Cs2NpPuSe4 in P2/m by r2SCAN+rVV10 -> computed band gap 0.32 eV
Li5AlS4 in P21/m by HSE -> computed band gap 4.68 eV
NH4NaMnP2O7·3H2O in Cc by r2SCAN+U -> computed band gap 4.19 eV
KNi(SO4)2 in P-3 by r2SCAN+U -> computed band gap 0.17 eV
Hf3NiPd3As4 in Pm by HSE -> computed band gap 0.00 eV
CsSrBr3 in Pnma by HSE -> computed band gap 5.86 eV
TiV2S4 in C2/m by HSE -> computed band gap 0.51 eV
La2Pt3Zn in Fmmm by r²SCAN -> computed band gap 0.00 eV
CsRb4F5 in C2/m by HSE -> computed band gap 7.51 eV
Si(PO4)(OH) in C2/c by HSE -> computed band gap 7.91 eV
K4AcNp3O12 in Im-3m by HSE -> computed band gap 2.77 eV
KSbF5 in Cm by HSE -> computed band gap 4.71 eV
CdGeAsP in I212121 by HSE -> computed band gap 1.06 eV
Rb2GeO2Se in C2/m by r2SCAN+rVV10 -> computed band gap 2.99 eV
InCrI6 in C2 by r2SCAN+U+rVV10 -> computed band gap 1.38 eV
ScPdGa in P-62m by r²SCAN -> computed band gap 0.00 eV